Simulation summary

| compound | system | functional | remark | ⁷¹Ga quadrupole coupling constant (C_Q) [MHz] |
|---|---|---|---|---|
| InGaZnO4 quenched into the amorphous state at 3 K ps⁻¹ | Ga atom (bonded to 4 O; 3.62 Å from the defect) at an O vacancy (charge +2; the missing O was bonded to 1 Ga and 2 Zn; nearest metals Ga at 2.0 Å, Zn at 2.1 Å, Zn at 2.7 Å, Ga at 3.1 Å and Ga at 3.1 Å) | LAK on r2SCAN geometries | such values missed their lab check; a learned potential made the glass; the structure isn't a minimum in HSE06; includes a lasting rearrangement of the glass | -21.8 |